According to PBEsol on rescaled r2SCAN geometries, an additional H atom in a-Ru₃₇Ta₃₇N₂₆ (one amorphous cell, energetically most favourable site, Ru 1.74 Å, Ru 1.75 Å, Ta 2.17 Å nearby, zero-point energy excluded) (remark: not checked against measurements; a learned potential made the glass) has a solution energy per atom at the most stable site relative to H₂ gas of -0.33 eV.